The 13 non-hydroxyl O atoms (those within 4 Å of the defect) at interstitial H (charge -1; as a hydroxyl; nearest metals Ga at 2.4 Å, Ga at 2.6 Å, In at 2.7 Å, Ga at 2.9 Å and In at 2.9 Å) in non-crystalline In-Ga oxide of metal composition In:Ga = 1:2 was studied in DFT-r2SCAN (remark: not checked against measurements; a learned potential made the glass; metals trap two of the electrons, and in HSE06 such forms are almost never as stable as charge +1; includes a lasting rearrangement of the glass; without the cell's charged background, about 0.2 eV higher per unit of positive charge), where its initial-state contribution to the mean oxygen 1s binding-energy shift from the same atoms in the absence of the defect equals 0.05 eV. The 10 non-hydroxyl O atoms (those within 4 Å of the defect) at interstitial H (charge +1; as a hydroxyl; nearest metals Ga at 2.5 Å, In at 2.6 Å, In at 2.7 Å, Ga at 2.9 Å and Zn at 3.0 Å) in amorphous oxide with a metal composition of In:Ga:Zn = 1:1:2 was studied in DFT-r2SCAN (remark: not checked against measurements; a learned potential made the glass; without the cell's charged background, about 0.2 eV higher per unit of positive charge), where its initial-state contribution to the mean oxygen 1s binding-energy shift from the same atoms in the absence of the defect equals 0.10 eV. The 16 O atoms (those within 4 Å of the defect) at an O vacancy holding one H (charge -1; as H on metal; the missing O was bonded to 3 Ga; nearest metals Ga at 1.5 Å, Ga at 1.7 Å, Ga at 2.0 Å, Ga at 3.1 Å and Ga at 3.3 Å) in amorphous Ga2O3 was studied in DFT-r2SCAN (remark: not checked against measurements; a learned potential made the glass; metals trap two of the electrons; without the cell's charged background, about 0.2 eV higher per unit of positive charge), where its initial-state contribution to the mean oxygen 1s binding-energy shift from the same atoms in the absence of the defect equals -0.16 eV. Within DFT-r2SCAN, the 12 non-hydroxyl O atoms (those within 4 Å of the defect) at interstitial H (charge +1; as a hydroxyl; nearest metals Zn at 2.3 Å, In at 2.4 Å, In at 2.6 Å, In at 2.7 Å and In at 3.5 Å) in amorphous oxide with a metal composition of In:Ga:Zn = 3:2:1 (remark: not checked against measurements; a learned potential made the glass; without the cell's charged background, about 0.2 eV higher per unit of positive charge) is found to have an initial-state contribution to the mean oxygen 1s binding-energy shift from the same atoms in the absence of the defect of 0.15 eV. Within DFT-r2SCAN, the 18 O atoms (those within 4 Å of the defect) at an O vacancy with one H 3.0 Å away (charge -1; as H on metal; the missing O was bonded to 3 Ga; the metals nearest to the vacant site are Ga at 1.4 Å, Ga at 1.7 Å, Ga at 2.2 Å, Ga at 3.5 Å and Ga at 3.5 Å) in non-crystalline In-Ga oxide of metal composition In:Ga = 1:5 (remark: not checked against measurements; a learned potential made the glass; metals trap two of the electrons, and in HSE06 such forms are almost never as stable as charge +1; includes a lasting rearrangement of the glass; without the cell's charged background, about 0.2 eV higher per unit of positive charge) is found to have an initial-state contribution to the mean oxygen 1s binding-energy shift from the same atoms in the absence of the defect of 0.06 eV. Within DFT-r2SCAN, the 11 O atoms (those within 4 Å of the defect) at an O vacancy (charge +2; the missing O was bonded to 3 In; nearest metals In at 2.2 Å, In at 2.3 Å, In at 2.4 Å, In at 3.1 Å and In at 3.2 Å) in amorphous In2O3 (a-In2O3) (remark: not checked against measurements; a learned potential made the glass; without the cell's charged background, about 0.2 eV higher per unit of positive charge) is found to have an initial-state contribution to the mean oxygen 1s binding-energy shift from the same atoms in the absence of the defect of 0.20 eV. Within DFT-r2SCAN, the 12 non-hydroxyl O atoms (those within 4 Å of the defect) at interstitial H (charge -1; as a hydroxyl; nearest metals Zn at 2.2 Å, Zn at 2.4 Å, Zn at 2.4 Å, Zn at 2.5 Å and Zn at 2.6 Å) in non-crystalline Ga-Zn oxide of metal composition Ga:Zn = 1:2 (remark: not checked against measurements; a learned potential made the glass; metals trap two of the electrons, and in HSE06 such forms are almost never as stable as charge +1; includes a lasting rearrangement of the glass; without the cell's charged background, about 0.2 eV higher per unit of positive charge) is found to have an initial-state contribution to the mean oxygen 1s binding-energy shift from the same atoms in the absence of the defect of -0.20 eV. Within DFT-r2SCAN, the 14 O atoms (those within 4 Å of the defect) at an O vacancy holding one H (charge +1; as H on metal; the missing O was bonded to 3 In and 1 Ga; nearest metals In at 2.1 Å, Ga at 2.2 Å, In at 2.2 Å, In at 2.5 Å and In at 3.4 Å) in non-crystalline In-Ga oxide of metal composition In:Ga = 3:1 (remark: not checked against measurements; a learned potential made the glass; without the cell's charged background, about 0.2 eV higher per unit of positive charge) is found to have an initial-state contribution to the mean oxygen 1s binding-energy shift from the same atoms in the absence of the defect of 0.20 eV. Within DFT-r2SCAN, the 11 O atoms (those within 4 Å of the defect) at interstitial H (charge -1; as H on metal; nearest metals In at 1.8 Å, In at 2.3 Å, In at 2.5 Å, In at 3.1 Å and In at 3.1 Å) in non-crystalline In-Zn oxide of metal composition In:Zn = 5:1 (remark: not checked against measurements; a learned potential made the glass; usually not the lowest form at this charge; includes a lasting rearrangement of the glass; without the cell's charged background, about 0.2 eV higher per unit of positive charge) is found to have an initial-state contribution to the mean oxygen 1s binding-energy shift from the same atoms in the absence of the defect of -0.10 eV. Within DFT-r2SCAN, the 13 O atoms (those within 4 Å of the defect) at interstitial H (charge -1; as H on metal; nearest metals In at 1.8 Å, In at 2.1 Å, In at 3.1 Å, Ga at 3.3 Å and Ga at 3.3 Å) in non-crystalline In-Ga oxide of metal composition In:Ga = 1:1 (remark: not checked against measurements; a learned potential made the glass; usually not the lowest form at this charge; includes a lasting rearrangement of the glass; without the cell's charged background, about 0.2 eV higher per unit of positive charge) is found to have an initial-state contribution to the mean oxygen 1s binding-energy shift from the same atoms in the absence of the defect of 0.03 eV. Within DFT-r2SCAN, the 16 O atoms (those within 4 Å of the defect) at an O vacancy with one H 2.2 Å away (charge -1; as H on metal; the missing O was bonded to 1 Ga and 2 Zn; the metals nearest to the vacant site are In at 1.6 Å, In at 1.8 Å, Ga at 2.5 Å, Zn at 2.6 Å and Zn at 3.2 Å) in amorphous oxide with a metal composition of In:Ga:Zn = 2:1:3 (remark: not checked against measurements; a learned potential made the glass; the structure isn't a minimum in HSE06; metals trap two of the electrons, and in HSE06 such forms are almost never as stable as charge +1; includes a lasting rearrangement of the glass; without the cell's charged background, about 0.2 eV higher per unit of positive charge) is found to have an initial-state contribution to the mean oxygen 1s binding-energy shift from the same atoms in the absence of the defect of 0.06 eV. The 12 O atoms (those within 4 Å of the defect) at an O vacancy (charge +2; the missing O was bonded to 2 Ga and 1 Zn; nearest metals Ga at 1.8 Å, Zn at 2.3 Å, Ga at 2.4 Å, Ga at 3.1 Å and Ga at 3.1 Å) in non-crystalline Ga-Zn oxide of metal composition Ga:Zn = 2:1 was studied in DFT-r2SCAN (remark: not checked against measurements; a learned potential made the glass; without the cell's charged background, about 0.2 eV higher per unit of positive charge), where its initial-state contribution to the mean oxygen 1s binding-energy shift from the same atoms in the absence of the defect equals 0.24 eV.